Calculated properties

According to HSE06, Sc₂GaAlN₄ in P4/mmm, #123 (P = 1.5 GPa) has a volume per atom of 10.2 Å^3/atom.
According to PBEsol, NiW₃B₄ in Cm, #8 (+5.4% [100]/[010] shear strain) (remark: without LO-TO splitting) has a highest-frequency Γ mode without LO–TO splitting of 796 1/cm.